Calculated properties

We ran HSEsol on Rb2AgRhCl6 (space group Fm-3m, no. 225) and found that its theoretical band gap Eg is 2.23 eV.

When KMnO2 (space group Pmn21) is calculated with r2SCAN+rVV10, the atomic volume is 13.1 Å³ per atom.

We ran r2SCAN on Mn4FePt5 (space group P4/m) and found that its maximum on-site magnetic moment is 4.01 Bohr magnetons, its μ_0M_s is 0.00 T, its abs(P(EF)) is 0.0 % and its energy of the lowest non-ferromagnetic order relative to the ferromagnetic state is -148 meV per magnetic atom.

We ran r2SCAN+U+rVV10 on VI2 (space group Fd-3m, no. 227) and found that its atomic volume is 32.5 Å³ per atom.